Simulation summary

We ran GLLB-SC on chalcopyrite zinc tin diphosphide in I-42d, tetragonal and found that its effective mass of electrons is 0.10 m_e. When HgSeTe2Zn2 in C222, orthorhombic is calculated with vdW-DF3-opt1, the electronic DOS in a window of about ±0.4 eV centered on the Fermi energy is 0.057 states/eV per atom. When Ni2AlSiGe2 in P1 is calculated with DFT-PBEsol, the volume is 14 A^3/atom. We ran PET-OMat-S (machine-learned potential) on Li4ReS6W in R-3, rhombohedral (1:1 superlattice) and found that its volume is 15 A^3/atom. We ran DFT-PBEsol on Hf3Ti3Au2 in Pmma (2 + 2 superlattice) and found that its E_f is -0.3 eV per atom. When CuAgAl2O4 in R-3m (2 + 2 superlattice) is calculated with BLYP (remark: doubtful), the direction-averaged hole mass mh (harmonic mean) is 4.677 m_e. When AgCu2Ir2Nb2Ru in Pmmm, orthorhombic (1:1 superlattice) is calculated with PET-MAD-S 1.6 (machine-learned potential), the E_f is -0.1 eV per atom. We ran PET-OMat-S (machine-learned potential) on Ti2Pd2SiGe in P21/m (2 + 2 superlattice) and found that its E_f is -0.8 eV per atom. We ran DFT-HSE06 on BiSnTe3 in P21/m, monoclinic (remark: doubtful: it includes the strain energy of another functional's geometry) and found that its E_f is -0.2 eV per atom. We ran HLE16 on Au2GaHf2In in R3m, rhombohedral (1:1 superlattice) (remark: doubtful) and found that its direction-averaged hole mass mh (harmonic mean) is 0.701 m_e. When BCCo2Dy in I4mm, tetragonal is calculated with DFT-PBEsol, the magnetic moment per atom is 1.0 Bohr magnetons per atom. We ran optPBE-vdW on Ni2Si2Zr in I4/mmm, tetragonal and found that its E_f is -0.8 eV per atom. We ran DFT-PBEsol on Mo2IrCo in P4/mmm and found that its volume is 14 A^3/atom. As measured, SnSe2 (P-3m1) has a refractive index of 3.26 (in the basal plane). We ran MVS on stannic selenide (SnSe2) in I-42d, tetragonal and found that its absorption edge at α = 10 μm⁻¹ is 2.877 eV, its reflectivity at 589 nm is 20.48 %, its index of refraction at 589 nm is 2.653, its k at 589 nm is 0.000, its index of refraction at 193 nm is 1.934 and its k at 193 nm is 1.622. We ran DFT-PBEsol on FeNbNi2 in P4/mmm, tetragonal and found that its volume is 12 A^3/atom. When Au2Li in Fd-3m, cubic is calculated with rSCAN, the electronic DOS in a window of about ±0.4 eV centered on the Fermi energy is 0.260 states/eV per atom. We ran DD-r2SCANH on CaO6SrTi2 in P4/mmm, tetragonal (1:1 superlattice) and found that its median energy of optical transitions is 8.275 eV. When V4MnCrAl2 in Pmmm (2 + 2 superlattice) is calculated with PET-OMat-S (machine-learned potential), the volume is 13 A^3/atom. We ran DFT-r2SCAN on LaAlTeSe in Pm (3 + 3 superlattice) and found that its E_f is -1.4 eV per atom. We ran DFT (LDA) on Ca4Pt4ZnCd in Pmmm (1 + 1 superlattice) (remark: doubtful: it includes the strain energy of another functional's geometry) and found that its E_f is -0.8 eV per atom. When Al2NTi2 in R-3m, rhombohedral is calculated with DFT-r2SCAN, the electronic DOS in a window of about ±0.4 eV centered on the Fermi energy is 0.498 states/eV per atom. We ran DFT-PBEsol on FeP2Ru in Imm2, orthorhombic and found that its cell length a is 3.111 Å, its b is 4.881 Å, its c lattice constant is 6.534 Å, its ρ_calc is 7.327 g/cc, its mean nearest-neighbour (NN) spacing is 2.298 Å and its avg. distance from P to its 8 NNs is 2.372 Å. When BaCu6Si2Sr in P-4m2, tetragonal (1:1 superlattice) is calculated with r2SCAN+SOC (remark: doubtful: it includes the strain energy of another functional's geometry), the E_f is -0.2 eV per atom. When inverse perovskite Ca3OSn is calculated with DFT-HSE06 (remark: doubtful), the calculated VBM–CBM gap is 0.5 eV.